At the SevenNet-l3i5+D3(BJ) (machine-learned potential) level, BeFeSi in I4mm shows a C44 of 76.85 GPa, a ν_VRH of 0.389, a longitudinal sound speed in the polycrystalline material of 6.556 km/s, an isotropic aggregate V_S of 2.799 km/s and a Debye temperature from elastic wave velocities of 446.1 K.

According to r2SCAN, the copper gold sulfide Cu3AuS2 in R32, No. 155 has a C44 of -1.13 GPa.